## the gas-phase oxidative addition Pt(CH3)2(CO) + Si2H6 → Pt(SiH3)2(CH3)2(CO)
CCSD(T)//ωB97X-D3(BJ) results
remark: the same calculation in ωB97M-V missed its lab check on transition metals' reaction enthalpies; a species has a lower, rearranged form; the bond is only partly broken in the product
reaction enthalpy at 298 K: -112.3 kJ/mol

## gas-phase reaction SbH2(OH) → SbH + H2O
PBE0-D3(BJ) results
remark: not checked against measurements
reaction enthalpy at 298 K: 83.7 kJ/mol
reaction entropy at 298 K and 1 bar: 126 J/(mol K)

## gas-phase reaction AlH2(SiH3) → AlH + SiH4
ωB97M(2)//PBE0-D3(BJ) results
remark: not checked against measurements
reaction enthalpy at 298 K: 103.6 kJ/mol

## insertion SnCl4(g) + SiCl2(g) → Sn(SiCl3)Cl3(g)
PW6B95-D3(BJ)//ωB97X-D3(BJ) results
reaction enthalpy at 298 K: -182.3 kJ/mol

## gas-phase reaction HCl + cyclo[OSiH2OSiH2] → HOSiH2OSiH2Cl, second reactant: a molecular model of a siloxane ring of two Si; surface modeled: silica
r²SCAN-D4//ωB97X-D3(BJ) results
remark: not checked against measurements
reaction enthalpy at 298 K: -122.3 kJ/mol

## gas-phase reaction Ru(C2H5)Cp(CO)2 → RuHCp(CO)2 + C2H4
ωB97M-V//PBE0-D3(BJ) results
remark: not checked against measurements
reaction enthalpy at 298 K: 57.8 kJ/mol

## gas-phase reaction AlH2I → AlHI + H
optB88-vdW//PBE0-D3(BJ) results
remark: not checked against measurements
reaction enthalpy at 298 K: 333.0 kJ/mol

## the gas-phase reaction BCl2(NHEt) → BHCl2 + HN=CHMe
CCSD(T)//PBE0-D3(BJ) results
remark: not checked against measurements
reaction enthalpy at 298 K: 219.1 kJ/mol

## the gas-phase reaction Si(OEt)4 + HF → SiF(OEt)3 + EtOH
ωB97M-V//PBE0-D3(BJ) results
remark: not checked against measurements
reaction enthalpy at 298 K: -32.9 kJ/mol
Gibbs energy of reaction at 298 K and 1 bar: -50 kJ/mol
Gibbs energy of reaction at 500 K and 1 bar: -62 kJ/mol
Gibbs energy of reaction at 700 K and 1 bar: -74 kJ/mol

## gas-phase reaction AlH2(NCO) → AlH + HNCO
ωB97M-V//PBE0-D3(BJ) results
remark: not checked against measurements
reaction enthalpy at 298 K: 255.0 kJ/mol
Gibbs energy of reaction at 298 K and 1 bar: 215 kJ/mol
Gibbs energy of reaction at 500 K and 1 bar: 187 kJ/mol
Gibbs energy of reaction at 700 K and 1 bar: 159 kJ/mol

## gas-phase reaction SiI3CH2CHCH2 → CH2CHCH2 + SiI3
ωB97M(2)//PBE0-D3(BJ) results
remark: not checked against measurements
reaction enthalpy at 298 K: 297.9 kJ/mol

## gas-phase protolysis Ni(tmeda)Cl2 + N2H4 → Ni(NH2NH)(tmeda)Cl + HCl, tmeda: tetramethylethylenediamine
r²SCAN-D4//ωB97X-D3(BJ) results
remark: the same calculation in ωB97M-V missed its lab check on transition metals' reaction enthalpies; a ground state's spin is unsure
reaction enthalpy at 298 K: 127.3 kJ/mol

## gas-phase ligand-exchange reaction Ni(CH2CHCH2)2 + SiH2Cl2 → Ni(CH2CHCH2)Cl + SiH2ClCH2CHCH2
ωB97M-V//ωB97X-D3(BJ) results
remark: not checked against measurements
reaction enthalpy at 298 K: 60.7 kJ/mol
Gibbs energy of reaction at 100 °C and 1 bar: 43.6 kJ/mol
Gibbs energy of reaction at 200 °C and 1 bar: 40.0 kJ/mol
Gibbs energy of reaction at 300 °C and 1 bar: 36.6 kJ/mol
Gibbs energy of reaction at 400 °C and 1 bar: 33.4 kJ/mol

## the gas-phase reaction Ga(NEt2)3 → Ga(NHEt)(NEt2)2 + C2H4
CCSD(T)//PBE0-D3(BJ) results
remark: not checked against measurements
reaction enthalpy at 298 K: 71.6 kJ/mol

## gas-phase reaction IrO3 → IrO2 + O
ωB97M-V//PBE0-D3(BJ) results
remark: not checked against measurements; spin-contaminated
reaction enthalpy at 298 K: 387.3 kJ/mol

## gas-phase ligand-exchange reaction RhH(CO)4 + Al(CH3)3 → Rh(CH3)(CO)4 + AlH(CH3)2
PW6B95-D3(BJ)//ωB97X-D3(BJ) results
remark: not checked against measurements
reaction enthalpy at 298 K: 72.9 kJ/mol